Simulation summary

With DFT (r2SCAN), we obtain for a neutral Sc vacancy in Sc4O (space group Cmce) (site 8e at 0.25 0.07 0.25, Sc-rich) a defect formation energy of 1.91 eV. With r²SCAN+rVV10, we obtain for a hexagonal Rb₃Nb₂Br₉(101̄1) slab (space group P6₃/mmc, No. 194) (terminated by Br over Rb) a filled surface states above valence top of 0.22 eV, an empty surface states below conduction bottom of 0.19 eV and a tensile surface stress averaged over directions of -0.1 N/m. With DFT (r2SCAN), we obtain for a L12 Ni₃Ge(111) slab (terminated by Ni₃Ge over Ni₃Ge) a surface energy of 1.81 J/m². Calculations on a triclinic Na₂MnP₂O₇(001) slab (space group P1̄, No. 2) (terminated by NaO over P, from the bulk band edges) with hybrid DFT (HSE06) yield an electron affinity of -0.13 eV. With hybrid DFT (HSE06), we obtain for a defect pair of Zr-site Y and O-site F in baddeleyite (ZrO₂) a binding energy (positive if they attract) (Fermi level at mid-gap) of 0.44 eV, a binding energy (positive if they attract) (Fermi level at the conduction band's bottom) of 0.33 eV and a binding energy (positive if they attract) (between neutral defects) of 5.03 eV. Calculations on the (101) surface of Na2SnO3 (space group C2/c) (ending in O over Na2SnO, from the bulk band edges) with DFT (r2SCAN) yield an ionization potential of 5.74 eV. Calculations on O-site N in tetragonal BaSm₂PtO₅ (space group P4/mbm, No. 127) (8k site at (0.36, 0.86, 0.26)) with r²SCAN with HSE06 band edges yield an emission width at 300 K (electron capture at charge 0) of 0.53 eV. With DFT (r2SCAN), we obtain for MnCN2 (space group R-3m) an energy above hull of 6 meV/atom, a cohesive energy of 5.41 eV/atom and a density of 3.46 g/cm³.